Computed values

DFT-PBEsol run on Ti2Pt3Zn2 (R-3m), (0001) surface, 13.2 Å film finished: work function = 4.51 eV
DFT-PBEsol run on SrHfO3 (Cmcm, no. 63) finished: G_VRH = 15.98 GPa, Young's modulus (Voigt–Reuss–Hill average) = 44.82 GPa, Voigt-Reuss-Hill Poisson ratio ν_VRH = 0.402, longitudinal sound speed in the polycrystalline material = 4.405 km/s, transverse elastic wave velocity in the polycrystal = 1.782 km/s, ΘD (elastic) = 218.7 K; vs experimental value: SrHfO3 (orthorhombic perovskite, Pnma): shear modulus 87.9 GPa (ceramic, 298 K, 91% dense, ultrasonic pulse-echo), Young's modulus 220 GPa (ceramic, 298 K, 91% dense, ultrasonic pulse-echo), longitudinal speed of sound 6118 m/s (ceramic, 298 K, 91% dense, ultrasonic pulse-echo), transverse speed of sound 3531 m/s (ceramic, 298 K, 91% dense, ultrasonic pulse-echo), Debye temperature 490 K (ceramic, from elastic constants, 91% dense, ultrasonic pulse-echo)
optB86b-vdW run on Nb4Mo5 (I4/mmm, no. 139), hafnium replacing niobium (Hf_Nb), 1 in 12 (remark: doubtful: it includes the strain energy of another functional's geometry) finished: substitution energy E_sub = 0.19 eV
DFT (LDA) run on ZnAlNO (100) (Pca21, no. 29), 13.7 Å film finished: VBM depth below vacuum = 5.77 eV
DFT-PBEsol run on Ca2ScO3, thin film exposing the (001) face, about 10 Å thick ({110} on the underlying cubic axes), with Sr for the outermost Ca finished: average nearest-neighbor distance ⟨dNN⟩ = 2.231 Å, separation of the outermost nuclei along the surface normal = 8.979 Å, separation between a replacement atom and the closest atom in the rest of the thin film = 2.441 Å
DFT-HSE06 run on BeCu2Cl4 (I-42m, no. 121) finished: computed max. energy gap near EF = 4.041 eV, computed electronic gap between occupied and empty levels = 4.041 eV
DFT-r2SCAN run on DyS, thin film exposing the (110) face, about 8 Å thick, with Y for the outermost Dy (remark: doubtful: the cell isn't fully relaxed) finished: work function = 3.11 eV
mTASK run on In2Ga2N3As (R3m, no. 160), neutral missing nitrogen atom (v_N) (next to 1 Ga and 3 In), 32-atom cell finished: near-Fermi-level density of states (DOS, window half-width ≈ 0.4 eV) = 0.106 states/eV per atom
DFT-r2SCAN run on FeCoSi (10-10) (P-62m, no. 189), 15.2 Å film finished: net spin moment = 1.13 Bohr magnetons per atom
DFT-PBEsol run on Co2AlSi2 (P-3m1, no. 164), manganese replacing aluminum (Mn_Al), 1 in 6 finished: substitution energy E_sub = 1.12 eV
PET-OMAD-S (machine-learned potential) run on In8GaSn6 (R-3) finished: G_VRH = 5.58 GPa, Young's modulus (Voigt–Reuss–Hill average) = 16.06 GPa, elastic tensor component C11 = 49.42 GPa, elastic tensor component C12 = 37.71 GPa, elastic tensor component C13 = 41.24 GPa, elastic tensor component C33 = 57.53 GPa
DFT-HSE06 run on TaNbWAl9 (Fmm2, no. 42), neutral tungsten-on-aluminum antisite defect (W_Al) (next to 8 Al, 2 Nb and 2 Ta), 36-atom cell, from the pure elements (remark: doubtful: it includes the strain energy of another functional's geometry) finished: defect formation enthalpy ΔHf = 2.02 eV
HSE12 run on Zr2PtSi2 (Immm), (100) surface, 7.6 Å film (remark: doubtful: it includes the strain energy of another functional's geometry) finished: specific surface energy = 2.44 J/m²
DFT-PBEsol run on Sn3Ge2Si2 (P1, no. 1), neutral germanium-on-tin antisite defect (Ge_Sn) (next to 3 Ge and 1 Sn), 28-atom cell finished: mean radial shift ⟨Δr⟩ of the defect's first neighbours (negative if inward) = -0.132 Å, maximum change in position of a host atom = 0.165 Å
HSE12s run on Zr2ZnAl (010) (Amm2, no. 38), 6.7 Å film finished: work function = 3.35 eV
DFT-PBEsol run on monteponite (CdO) finished: near-Fermi-level density of states (DOS, window half-width ≈ 0.4 eV) = 0.295 states/eV per atom
DFT-PBEsol run on LuCo3B2 (P6/mmm, no. 191) finished: near-Fermi-level density of states (DOS, window half-width ≈ 0.4 eV) = 0.638 states/eV per atom
EAM (force field) run on Fe6Co (R-3, no. 148) (remark: without LO-TO splitting) finished: highest-frequency Γ mode without LO–TO splitting = 293 cm⁻¹
DFT-r2SCAN run on α′-CoFe, indium replacing iron (In_Fe), 1 in 16 finished: substitution energy E_sub = 1.09 eV
DFT-HSE06 run on Ru3Co2Cu (Amm2, no. 38) (remark: doubtful: it includes the strain energy of another functional's geometry) finished: formation enthalpy = 0.24 eV atom⁻¹
MS1 run on Nb3CrAl2C2 (P3m1, no. 156), neutral missing aluminum atom (v_Al) (12-fold site), 32-atom cell, from the pure elements (remark: doubtful: it includes the strain energy of another functional's geometry) finished: defect formation enthalpy ΔHf = 3.47 eV
PBEsol+DMFT run on Ti3Rh6FeCo2 (C2/m, no. 12) (remark: not the ground state) finished: computed bandgap = 0.00 eV
v2-sregTM run on TiV3C2P2 (P3m1), (11-20) surface, 7.6 Å film finished: computed bandgap = 0.00 eV
DFT-HSE06 run on Zr2Co2Sn, thin film exposing the (100) face, about 11 Å thick (on the ordered crystal's own axes), with Fe for the outermost Co finished: net spin moment = 0.52 Bohr magnetons per atom
DFT-r2SCAN run on Ta3W2Mo2 (P-1), (010) surface, 11.9 Å film finished: near-Fermi-level density of states (DOS, window half-width ≈ 0.2 eV) = 0.763 states/eV per atom
r²SCAN+D3(BJ) run on Zn2SiO4-V (Imma), Bi substituting for Si, 1 in 4 finished: substitution energy E_sub = 6.98 eV
DFT-PBEsol run on LuScO3 (P63/mmc), (11-20) surface, 3.5 Å film finished: specific surface energy = 1.13 J/m²
r²SCAN+rVV10 run on SnTi3O7 (P21/m, no. 11), germanium replacing tin (Ge_Sn), 1 in 4 finished: computed max. energy gap near EF = 1.722 eV, computed electronic gap between occupied and empty levels = 1.722 eV
DFT-r2SCAN run on Ca3Mg4Y2, thin film exposing the (0001) face, about 10 Å thick (on the ordered crystal's own axes), with Sr for the outermost Ca finished: work function = 2.18 eV
DFT-PBEsol run on Pb4Sb2O (I4mm) finished: formation enthalpy = -0.25 eV atom⁻¹
GW (G₀W₀@r²SCAN) run on Pb6Te3SeBr4 (P1) finished: computed bandgap = 1.70 eV
HSE06+D3 run on Al2SeSCl2 (Pm, no. 6) finished: crystal density = 2.579 g/cc, average nearest-neighbor distance ⟨dNN⟩ = 2.171 Å, S–neighbour distance averaged over the 3 closest atoms = 2.309 Å, Se–neighbour distance averaged over the 3 closest atoms = 2.421 Å